With r2SCAN meta-GGA, we obtain for the (010) surface of AuAg3 [C2/m] (5.7 Å film) a work function of 4.23 eV.
Calculations on Pd8Cr(110) surface [I4/mmm] (11.6 Å thick layer) with r2SCAN meta-GGA (remark: not the ground state) yield a work function of 4.94 eV.
Calculations on Co6Nb5Ta2(10-11) surface [R-3m] (8.4 Å thick layer) with DFT (PBEsol) yield a work function of 4.34 eV.
With rev-vdW-DF2, we obtain for a 2D slab of PtTaTe5 [Cmcm] (2-layer slab) a work function of 4.91 eV.
Calculations on V2Se3(010) surface [Cm] (15.5 Å thick layer) with r2SCAN meta-GGA (remark: doubtful) yield a work function of 4.99 eV.
With HSE06 hybrid DFT, we obtain for ZrZn2Ge2(100) surface [Cmcm] (7.6 Å thick layer) a work function of 4.56 eV.
With HSEsol, we obtain for Al2Au7Mg(110) surface [I4/mmm] (8.5 Å thick layer) a work function of 4.66 eV.
Calculations on Pd2Pt4V(110) surface [C2/m] (3.5 Å thick layer) with DFT (PBEsol) yield a work function of 5.03 eV.
Calculations on Ag3Te(0001) surface [P63/mmc] (7.1 Å thick layer) with DFT (PBEsol) yield a work function of 4.48 eV.
Calculations on Ni8Sb(001) surface [I4/mmm] (3.6 Å thick layer) with HSE06 hybrid DFT (remark: doubtful: the cells may be in different spin or electronic states, so their differences needn't come from the stated change) yield a work function of 4.43 eV.
With BLYP, we obtain for the (110) surface of La8PtAu2 [C2/m] (10.0 Å film) a work function of 1.55 eV.
With TM, we obtain for the (100) surface of Ga8Al3 [C2/m] (4.3 Å film) (remark: doubtful) a work function of 4.45 eV.
With HSE06 hybrid DFT, we obtain for a film with its surfaces parallel to the (110) planes of AlCr4 (slab thickness ca. 9 Å, Miller indices {310} in the underlying cubic lattice, V substitution at the outermost Cr positions) a work function of 3.85 eV.
With DFT-LDA, we obtain for Bi2NiAu(10-10) surface [P-3m1] (15.0 Å thick layer) a work function of 4.39 eV.
With DFT-LDA, we obtain for Ni3Sb(100) surface [I4/mmm] (7.3 Å thick layer) a work function of 4.77 eV.
Calculations on In2CuNi2(11-20) surface [P3m1] (8.4 Å thick layer) with DFT (PBEsol) yield a work function of 4.47 eV.
With MS0, we obtain for CuMgSb(10-10) surface [P63mc] (7.5 Å thick layer) a work function of 4.20 eV.
Calculations on Sn2Cu4Sr(101) surface [I4/mcm] (5.6 Å thick layer) with r2SCAN meta-GGA yield a work function of 3.76 eV.
With HSE06 hybrid DFT, we obtain for the (010) surface of Ru2Co3Ni2 [Cm] (3.6 Å film) (remark: doubtful) a work function of 4.43 eV.
Calculations on the (110) surface of HfFePtAl [F-43m] (4.4 Å film) with HSE06 hybrid DFT (remark: doubtful) yield a work function of 4.31 eV.
With DFT (PBEsol), we obtain for a film with its surfaces parallel to the (11-20) planes of ZnMn2C (thickness ≈ 8 Å, indices referred to the ordered cell) a work function of 4.20 eV.
With HSE06 hybrid DFT, we obtain for a film with its surfaces parallel to the (100) planes of PdPtBa2 (thickness ≈ 11 Å, indices referred to the ordered cell) a work function of 2.59 eV.
Calculations on CuTiZr2(110) surface [P4/mmm] (6.5 Å thick layer) with r2SCAN+D3(BJ)-ATM yield a work function of 3.84 eV.
With DFT (PBEsol), we obtain for RhEuSi3(100) surface [I4mm] (4.2 Å thick layer) a work function of 4.26 eV.